First-principles data

A two-dimensional crystal of bismuth(III) telluride (+3% uniaxial strain along the shortest lattice vector) was studied in PBEsol, where its ΔE vs. the undeformed cell equals 4.483 meV/atom and its σ2D (uniaxial, tensile positive) equals 1.460 N/m. Cd4SSeTe2 in P3m1 (+1% uniaxial strain along [0001]) was studied in MACE-MPA-0 (machine-learned potential), where its ΔE vs. the undeformed cell equals 0.507 meV/atom and its σ (uniaxial, tension positive) equals 0.502 GPa.